{"formula": "TiZrHf2O8", "sg": "C2/m", "case": "+0.5% biaxial strain in the (001) plane", "xc": "GAM", "remark": "doubtful", "me* [mₑ]": 1.25}